r²SCAN+rVV10 run on an antiparallel bilayer of MoSe2 on WSe2 in AbA CbC stacking, sites lettered from the bottom, anions in capitals, strained to a common lattice, in an applied vertical field D/ε0, positive upward, atoms held fixed, steps are vacuum above minus below, without the applied field's own drop (remark: not checked against measurements) finished: potential step ΔV under a vertical field of 2 V/nm = 2187.1 mV
r²SCAN+rVV10 run on α-In2Se3-type monolayer of In2S3 in its polar form, the polar form is taken with its fourfold metal below and sixfold above, in an applied vertical field D/ε0, positive upward, atoms held fixed, steps are vacuum above minus below, without the applied field's own drop (remark: not checked against measurements) finished: potential step ΔV under a vertical field of 2 V/nm = -102.9 mV
DFT-LDA run on a 4-layer stack of MoSe2 in AbA BcB CaC AbA stacking, sites lettered from the bottom, anions in capitals, in an applied vertical field D/ε0, positive upward, atoms held fixed, steps are vacuum above minus below, without the applied field's own drop (remark: not checked against measurements) finished: potential step ΔV under a vertical field of 2 V/nm = 4311.6 mV
r²SCAN+rVV10 run on AbA BcB-stacked Janus bilayer WSSe (Se-W-S/S-W-Se), sites labeled bottom to top, uppercase for anions, external vertical field D/ε0, upward taken as positive, frozen geometry, potential in the vacuum above minus that below, external linear potential removed (remark: not checked against measurements) finished: potential step ΔV under a vertical field of 2 V/nm = 2065.9 mV
r²SCAN+rVV10 run on parallel-stacked bilayer WSi₂N₄ (AbBcBbA BcCaCcB), sites labeled bottom to top, uppercase for anions, external vertical field D/ε0, upward taken as positive, frozen geometry, potential in the vacuum above minus that below, external linear potential removed (remark: not checked against measurements) finished: potential step ΔV under a vertical field of 2 V/nm = 3196.8 mV
DFT-LDA run on a 4-layer stack of WSe2 in AbA BcB AbA BcB stacking, sites lettered from the bottom, anions in capitals, in an applied vertical field D/ε0, positive upward, atoms held fixed, steps are vacuum above minus below, without the applied field's own drop (remark: not checked against measurements) finished: potential step ΔV under a vertical field of 2 V/nm = 4433.2 mV
rev-vdW-DF2 run on antiparallel bilayer ZrSe₂ with AbC AcB stacking, sites labeled bottom to top, uppercase for anions, external vertical field D/ε0, upward taken as positive, frozen geometry, potential in the vacuum above minus that below, external linear potential removed (remark: not checked against measurements) finished: potential step ΔV under a vertical field of 2 V/nm = 2221.9 mV
DFT-LDA run on a 3-layer stack of MoS2 in AbA BcB AbA stacking, sites lettered from the bottom, anions in capitals, in an applied vertical field D/ε0, positive upward, atoms held fixed, steps are vacuum above minus below, without the applied field's own drop (remark: not checked against measurements) finished: potential step ΔV under a vertical field of 2 V/nm = 3119.9 mV
r²SCAN+rVV10 run on 2L InSe in the parallel AbbA BccB structure, sites labeled bottom to top, uppercase for anions, external vertical field D/ε0, upward taken as positive, frozen geometry, potential in the vacuum above minus that below, external linear potential removed (remark: not checked against measurements) finished: potential step ΔV under a vertical field of 2 V/nm = 2873.2 mV
DFT-LDA run on a bilayer of α-In2Se3 (fourfold side up) on α-In2Se3 (fourfold side down) in AbBcA BaCcB stacking, sites lettered from the bottom, anions in capitals, in an applied vertical field D/ε0, positive upward, atoms held fixed, steps are vacuum above minus below, without the applied field's own drop (remark: not checked against measurements) finished: potential step ΔV under a vertical field of 2 V/nm = 3478.0 mV
DFT-LDA run on R-type WS₂/MoS₂ heterobilayer (WS₂ on top) with AbA BcB stacking, sites lettered from the bottom, anions in capitals, strained to a common lattice, in an applied vertical field D/ε0, positive upward, atoms held fixed, steps are vacuum above minus below, without the applied field's own drop (remark: not checked against measurements) finished: potential step ΔV under a vertical field of 2 V/nm = 2029.3 mV
DFT-LDA run on 3-layer stack of H-MoTe2 in AbA BcB CaC stacking, sites labeled bottom to top, uppercase for anions, external vertical field D/ε0, upward taken as positive, frozen geometry, potential in the vacuum above minus that below, external linear potential removed (remark: not checked against measurements) finished: potential step ΔV under a vertical field of 2 V/nm = 3658.8 mV
DFT-LDA run on a parallel bilayer of BN in Ab Bc stacking, sites lettered from the bottom, anions in capitals, in an applied vertical field D/ε0, positive upward, atoms held fixed, steps are vacuum above minus below, without the applied field's own drop (remark: not checked against measurements) finished: potential step ΔV under a vertical field of 2 V/nm = 983.8 mV